DFT results

Q: What does r2SCAN+rVV10 give for layered hexagonal (held flat) AlN with Sr on 12.5% of the cation sites and Ge on 12.5% of the cation sites (stress-free, one quasi-random Al36Sr6Ge6N48 cell)?
A: The effective coordination number of Al is 4.1, the mean bond length of Al is 1.948 Å, the effective coordination number of Ge is 4.4, the mean bond length of Ge is 1.945 Å, the effective coordination number of Sr is 4.8 and the mean bond length of Sr is 2.349 Å.

Q: What does r2SCAN give for an In atom (bonded to 5 O; to 6 O without the defect; 2.48 Å from the defect) at an O vacancy (charge 0; the missing O was bonded to 3 In; nearest metals In at 1.7 Å, In at 2.3 Å, In at 2.5 Å, In at 3.0 Å and In at 3.2 Å) in amorphous indium zinc oxide with an atomic In:Zn ratio of 2:1 (remark: not checked against measurements; a learned potential made the glass; the structure isn't a minimum in HSE06; with the core hole its sign may differ)?
A: The initial-state In 1s binding-energy shift (relative to its element's mean in the defect-free film) is 0.24 eV and the initial-state In 1s binding-energy shift (relative to the same atom without the defect) is 0.36 eV.

Task: estimate the r2SCAN result for the recoil ejection of HfCl from the surface of Cl-substituted a-HfO$_2$ that started with 6.7 OH per nm², with 0.8 Cl per nm² replacing OH (kick along the outward normal to the group HfCl as a whole, which has 6 Hf-O bonds to the surface and whose Hf lies 2.19 Å below the highest atom, 1.19 nm² cell at 0 K) (remark: a learned potential made the glass).
Answer: mean length of its Hf-O bonds to the surface (before the kick) 2.15 Å, Hf-Cl bond length within the group (before the kick) 2.50 Å, total Bader charge of the group (before the kick) 1.89 e, Bader charge of the kicked Hf (before the kick) 2.61 e and mean Bader charge of the O bonded to it (before the kick) -1.31 e

Q: What does rev-vdW-DF2 give for an ordered monolayer of the amine C18H39N (R-NH2 → RNH2*, R = octadecyl) on Re(0001) (clean surface) (5.08 molecules per nm², 1 per cell) (remark: this kind of calculation missed its lab check; such changes were mostly too negative)?
A: The change in work function on coating is -3.08 eV.

Q: What does DD-PBE0 on HSE06 geometries give for the vacancy-scandium pair (v$_\text{N}$–Sc$_\text{Al}$) in AlN (aluminum nitride) (charge -2, spin 1/2, about C1 symmetry, nucleus: N with 4 Al at 1.86 to 1.97 Å, 3.53 Å from the atom with the most spin) (remark: the sign means little, as η is near 1)?
A: The quadrupole coupling eQVzz/h of ¹⁴N is -0.23 MHz.

Q: What does ωB97M-V//ωB97X-D3(BJ) give for the reactant complex of the gas-phase ligand exchange TiH3Br + SiH4 → TiH4 + SiH3Br (singlet) (remark: not checked against measurements)?
A: The enthalpy at 298 K relative to the separated reactants is -26.0 kJ/mol.

Task: estimate the transition-state theory on RPBE with r2SCAN+rVV10's prefactor result for an isolated Pt adatom at the A-type step (square microfacet) of Cu(111) (remark: the same calculation in r2SCAN+rVV10 missed its lab check on barriers; the adatom is metastable, as it's lower once it enters or rearranges the surface).
Answer: rate per path of descending the step by a hop (25 °C) 0.00071 s⁻¹, rate per path of descending the step by a hop (100 °C) 0.87 s⁻¹, rate per path of descending the step by a hop (250 °C) 2800 s⁻¹ and rate per path of descending the step by a hop (400 °C) 250000 s⁻¹

Task: estimate the HSE06 result for Cu on La's site in hexagonal La2O3 in P-3m1 (charge +2, spin 1, about C1 symmetry, nucleus: Cu with 4 O at 1.84 to 1.88 Å and 2 La at 3.21 to 3.22 Å, part of the defect, 3.66 Å from the atom with the most spin) (remark: a lower, rearranged state exists).
Answer: net spin on the atom (in its Voronoi cell) -0.003 electrons and net d spin on the atom (in its PAW sphere) -0.001 electrons

Task: estimate the PBEsol result for zinc blende AlN co-doped with 8.33% B and 8.33% La on the cation sites (stress-free, one quasi-random Al40B4La4N48 cell) (remark: not checked against measurements).
Answer: energy relative to the wurtzite phase 48.9 meV per formula unit

Q: What does DD-PBE0 on HSE06 geometries give for the sulfur-arsenic pair (S$_\text{Si}$–As$_\text{Si}$) in Si (charge 0, spin 1/2, about Cs symmetry, nucleus: Si with 1 S at 2.30 Å and 3 Si at 2.33 to 2.35 Å, with the most spin, mean of 2 alike) (remark: the cell is far too small for this state; the isotropic part lacks core polarization)?
A: The isotropic ²⁹Si hyperfine coupling a is -29.2 MHz and the axial ²⁹Si hyperfine coupling b (A∥ = a + 2b) is -9.18 MHz.

Task: estimate the rev-vdW-DF2 result for an ordered monolayer of the carboxylic acid C9H18O2 (R-COOH → RCOO* + ½ H2, R = octyl) on bare (100) surface of ZrN (4.77 molecules per nm², 1 per cell).
Answer: number of gauche bonds in the tails 0 per cell, mean number of bonds to the surface 2 per molecule and mean bond length from the molecule's O to the surface's Zr 2.20 Å

Task: estimate the r2SCAN+rVV10 result for a bilayer of GaSe-type GaInSe2 (Se-In-Ga-Se from the bottom) on ZrSe2 in AbC BccB stacking (sites lettered from the bottom, anions in capitals, strained to a common lattice) (remark: not checked against measurements).
Answer: energy relative to AbC AbbA stacking 11.45 meV per unit cell, interlayer spacing between the facing atomic planes 3.219 Å, electrostatic potential step (vacuum above minus below) 288.3 mV, interlayer shear mode of rigid layers 11.2 cm-1, interlayer breathing mode of rigid layers 27.1 cm-1 and electron transfer from the lower layer to the upper 0.09 ×10¹² cm⁻²